Computed values

| Compound | System | Functional | Remark | Result |
|---|---|---|---|---|
| gaseous CFCl2 | name: dichlorofluoromethyl radical | binary-encounter-Bethe (BEB) theory on G0W0 levels//ωB97X-D3(BJ) | not checked against measurements | electron energy at which the ionization cross section peaks 80 eV |
| RhCl(CO)2* → Rh(CO)2* + Cl* on Si-terminated RhSi(011) (MnP type, b < a < c) with 12.6 H nm⁻² preadsorbed | 1.58 nm² surface supercell | optB88-vdW//rev-vdW-DF2 | the same calculation in rev-vdW-DF2 missed its lab check on clean surfaces' barriers; the layer rearranges into a higher form than its reference, and a lower one may exist | ETS relative to the gas-phase reactant -1.94 eV; ETS(covered) − ETS(clean), both relative to the gas phase 1.42 eV |
| solid Fe(C8H7F3NOS)2 (C8H7F3NOS has SMILES Cc1nc(C=C([O-])C(F)(F)F)sc1C) | C2/c phase, molecular solid, 4 formula units in each primitive cell | rev-vdW-DF2 | this method missed its lab check on differences between like compounds; probably too high, as the crystal has no thermal expansion or disorder | sublimation entropy ΔS_sub at 298 K and 1 bar 276 J/(mol K) |
| Ca-deficient perovskite CaTiO3 with 1 Ca-site vacancy and 2 Ca-site Nd per 8 f.u. | lowest-energy configuration found, zero stress, Pmm2, pseudocubic axes a ≤ b ≤ c, single domain at 0 K, clamped strain | LDA | the same calculation in r2SCAN+rVV10 missed its lab check; the perovskite cell's tilts and polarity may come from its cation order; the cell is polar, so this may be a frozen ferroelectric's response; r2SCAN+rVV10 overestimates undoped CaTiO3's permittivity | dielectric constant along a between fields of ±1 MV/cm 118; change in a-axis polarization from 0 to 1 MV/cm 10.33 μC/cm2; energy storage density at 1 MV/cm along the a axis 4.59 J/cm³ |
| protonolysis reaction GeCl2I2(g) + HI(g) → GeClI3(g) + HCl(g) | - | CCSD(T)//ωB97X-D3(BJ) | - | molar reaction enthalpy ΔrH at T = 298 K -12.5 kJ mol⁻¹ |
| nitrogen dangling bond with two Al neighbours and one Ga neighbour plus an added F atom, near the interface of Si3N4 grown on the polar faces of Al0.25Ga0.75N | interface 2 (Si3N4 on N-polar Al0.25Ga0.75N(000-1)), 1.0 Å into the Al0.25Ga0.75N | HSE06 | one site in one model; a lower structure may be missing; the passivant doesn't stay bonded at the defect; the defect moves or rebonds away from this site; its depth differs with its charge; this method missed its lab check | -1/-2 trap level above the Al0.25Ga0.75N valence band edge 2.04 eV |
| amorphous In-Ga oxide (In:Ga = 1:1) | O atom (bonded to 1 In and 2 Ga; 3.14 Å from the defect) at an O vacancy holding one H (charge +1; as H on metal; the missing O was bonded to 1 In and 2 Ga; nearest metals Ga at 1.9 Å, In at 2.3 Å, Ga at 2.8 Å, In at 3.5 Å and In at 3.6 Å) | r2SCAN | such values missed their lab check; a learned potential made the glass | nuclear quadrupole coupling constant C_Q of ¹⁷O -5.75 MHz; asymmetry ηQ of the quadrupole coupling tensor 0.73 |
| (-111) facet of monoclinic ZrO2 hydroxylated to 4.5 bridging OH sites per nm² | band of the O-H stretch of OH bonded to Hf and two Zr (one mode per cell) at the reacting site before the step O-H* + O-HfCl3* → (O)2HfCl2* + HCl (earlier: HfCl4 binds at O-H and loses Cl as HCl), 1.3 nm² supercell | rev-vdW-DF2 | such values missed their lab check in r2SCAN+rVV10 | harmonic normal-mode frequency 3596 1/cm |
| low-cristobalite SiO2(101) (single-silanol coverage: 4.9 nm⁻²) | those unreacted O-H bonds that were held in place (4 per cell) around the step O-HfCl3* + H2O2 → O-HfCl2(OOH)* + HCl (earlier: HfCl4 binds at O-H and loses Cl as HCl), 1.6 nm² supercell | finite-field PBEsol | not checked against measurements; each bond is taken as a local mode | summed IR stretch intensity (before the step, E ⊥ surface) 161 km/mol |
| SiFI3 on Si-terminated Mo5Si3(110) | - | detailed balance with unit sticking on rev-vdW-DF2 | this method missed its lab check on binding energies | log10 k_des(200 °C) in s⁻¹ 9.2; log10 k_des(300 °C) in s⁻¹ 10.5; log10 k_des(400 °C) in s⁻¹ 11.4 |
| slab model of the tetragonal ZrO2 (101) surface (P42/nmc, free-standing, 6 cation layers) | indexed on a 3.6 × 3.6 × 5.2 Å cell, with 2 H2O taken up on each face, doped with 2 Gd for Zr and 1 O vacancy per 45 Å² cell, dopants in the outermost cation layer | PBEsol on r2SCAN+rVV10 geometries | not checked against measurements; sensitive to the arrangement of H | Δ(E_vac,near − E_vac,far) on doping (faces near to and far from the dopants) -1.15 eV |
| reaction Ir(MeCp)(cod)* → Ir(MeCp)* + cod* on Ir(211) precovered with 7.7 NH per nm² | 1.82 nm² cell, cod: 1,5-cyclooctadiene | harmonic transition-state theory on RPBE//rev-vdW-DF2 | DFT didn't follow the whole path; may be too fast, as any rise to the separated fragments isn't counted; the reactant is unbound in this method, so this means little | log10 k_fwd (s⁻¹) at 200 °C -8.8; log10 k_fwd (s⁻¹) at 300 °C -4.9; log10 k_fwd (s⁻¹) at 400 °C -2.1 |